Computed values

RPBE//rev-vdW-DF2 run on adsorbed HCO on the silicon-terminated (210) surface of HfSi (indexed with b < c < a) (remark: the same calculation in rev-vdW-DF2 missed its lab check) finished: ΔE_f (vs. CH₄(g), H₂O(g), H₂(g)) = 1.58 eV
optB88-vdW//rev-vdW-DF2 run on CH3CH(CH3)NC(CH2)NC(CH2)CH3 adsorbed on Al/Cu-terminated η2-CuAl(001) (axes b < c < a) (remark: the same calculation in rev-vdW-DF2 missed its lab check) finished: ΔE_f (vs. CH₄(g), NH₃(g), H₂(g)) = 5.46 eV
r²SCAN run on interstitial H near the interface of SiO2 on relaxed Si0.25Ge0.75(001), 0.4 Å into the Si0.25Ge0.75 from interface 1, bonded to 2 Si at charge +1, bonded to 1 Si at charge -1, Fermi level at the VBM of Si0.25Ge0.75, against H2 molecules (remark: one site in one model; its rebonding leaves an atom further out short of a bond; not checked against measurements) finished: E^f (q = -1) = 1.39 eV
HSE run on V_Si near the interface of SiO₂ on polar 4H-SiC surfaces (interface model 4), 1.3 Å into the 4H-SiC from interface 2, the C face, (000-1), of 4H-SiC against SiO2, at a site bonded to 4 C, Fermi level at the VBM of 4H-SiC, against Si (remark: one site in one model; the defect moves or rebonds away from this site; includes a wider rearrangement of the stack; its rebonding leaves an atom further out short of a bond; not checked against measurements) finished: E^f (q = 0) = 4.03 eV
HSE run on germanium vacancy (V_Ge) near the interface of SiO₂ with (110)-oriented Si₀.₇₅Ge₀.₂₅ biaxially strained to match silicon, 4.8 Å into Si₀.₇₅Ge₀.₂₅ from interface 1, 1 Ge/3 Si-bonded site, E_F at VBM(Si₀.₇₅Ge₀.₂₅), Ge reservoir (remark: one site in one model; not checked against measurements) finished: E^f (q = +1) = 3.77 eV, E^f (q = -2) = 4.53 eV
r²SCAN+rVV10//rev-vdW-DF2 run on CHOH on the (111) surface of iridium precovered with 3.9 CO species per nm², 1.03 nm² of surface per periodic cell (remark: the same calculation in rev-vdW-DF2 missed its lab check on clean surfaces) finished: ΔE_f (vs. CH₄(g), H₂O(g), H₂(g)) = 1.19 eV, change in E_ads with respect to the pristine surface (positive = less strongly bound) = 0.23 eV
HISS run on N on O's site in amorphous In-Ga oxide (In:Ga = 1:5), mean over sites, Fermi level at the conduction band minimum, against ½N2 and ½O2 (remark: a learned potential made the glass; not checked against measurements, and a related check on crystals missed; a single hole may be bound too weakly) finished: defect formation energy E^f[X^q] for q = 0 = 4.65 eV
r²SCAN+rVV10//rev-vdW-DF2 run on Hf(HN(CH3)2)(N(CH3)2)CpN adsorbed on Hf/N-terminated HfN(100) (remark: the same calculation in rev-vdW-DF2 missed its lab check; some starts fell apart, so it may be short-lived) finished: energy of formation from Hf(s), CH₄(g), NH₃(g) and H₂(g) = 4.64 eV
r²SCAN+rVV10//rev-vdW-DF2 run on SiH2I adsorbed on Si-terminated MnP-type RhSi(011) (axes b < a < c) precovered with 4.4 PF3 per nm², 1.58 nm² of surface per periodic cell (remark: the same calculation in rev-vdW-DF2 missed its lab check on clean surfaces) finished: ΔE_f (vs. SiH₄(g), HI(g), H₂(g)) = -1.21 eV, change in E_ads with respect to the pristine surface (positive = less strongly bound) = 1.27 eV
HSE run on Al on Si's site near the interface of SiO2 on the polar faces of Al0.25Ga0.75N, 5.7 Å into the amorphous SiO2 from interface 2, the N face, (000-1), of Al0.25Ga0.75N against SiO2, at a site bonded to 4 O, Fermi level at the VBM of Al0.25Ga0.75N, against fcc Al and Si (remark: one site in one model; a hybrid's energy for a metal is a doubtful reference; not checked against measurements) finished: E^f (q = +1) = 2.08 eV, E^f (q = 0) = 2.52 eV, E^f (q = -1) = 3.20 eV
HSE run on interstitial O near the interface of HfO2 on GaN(0001), 3.5 Å into the amorphous HfO2 from interface 1, the Ga face, (0001), of GaN against HfO2, bonded to 3 Hf + 1 O at charge 0, bonded to 4 Hf at charge -2, Fermi level at the VBM of GaN, against O2 molecules (remark: one site in one model; not converged with the cell's size; not checked against measurements) finished: E^f (q = -1) = 2.24 eV
r²SCAN run on amorphous Ga-Zn-O (Ga:Zn = 5:1) containing one interstitial O₂ molecule, adjacent to a void, where the charge 0 state is a triplet O₂ molecule with no metal bound to either O, Fermi energy at the conduction band edge, relative to gaseous O₂ (remark: a learned potential made the glass; not checked against measurements, and a related check on crystals missed; without dispersion; one site in one model) finished: defect formation energy E^f[X^q] for q = 0 = 0.66 eV, defect formation energy E^f[X^q] for q = -1 = 0.07 eV
r²SCAN+rVV10//rev-vdW-DF2 run on H adatom on Ru(0001) precovered with 1.9 hexafluoroacetylacetonate per nm², 1.59 nm² cell, hfac: hexafluoroacetylacetonate (remark: the same calculation in rev-vdW-DF2 missed its lab check on clean surfaces) finished: formation energy referenced to gas-phase H₂ = -0.79 eV
RPBE//rev-vdW-DF2 run on CNH adsorbed on Al-terminated NiAl(100) (remark: the same calculation in rev-vdW-DF2 missed its lab check) finished: ΔE_f (vs. CH₄(g), NH₃(g), H₂(g)) = 1.64 eV
RPBE//rev-vdW-DF2 run on O(ads) on Rh(111) with an existing CHC coverage of 3.0 nm⁻², 1.01 nm² of surface per periodic cell (remark: the same calculation in rev-vdW-DF2 missed its lab check on clean surfaces) finished: E_f (vs. H₂O(g), H₂(g)) = 0.79 eV, change in E_ads with respect to the pristine surface (positive = less strongly bound) = 0.18 eV
DD-PBE0 run on an interstitial O2 molecule in amorphous In-Ga-Zn oxide (In:Ga:Zn = 2:1:3), at a site beside a void where it rests at charge 0 as a triplet O2 molecule, with O bonded to Zn at 2.36 Å, Zn at 2.43 Å, and O bonded to Zn at 2.20 Å, Fermi level at the conduction band minimum, against O2 gas (remark: a learned potential made the glass; not checked against measurements, and a related check on crystals missed; without dispersion; one site in one model) finished: defect formation energy E^f[X^q] for q = -1 = 1.10 eV